DFT results

compound  space group  functional  V/N [Å3/atom]
Rb2PrNpO6  No. 225  DFT-r2SCAN  17.1
Ga2TiF6  No. 12  r2SCAN+U+rVV10  15.1
TlLa7Cl12  No. 148  r2SCAN+rVV10  30.9
Fe2Sb3Te  No. 6  DFT-r2SCAN  21.1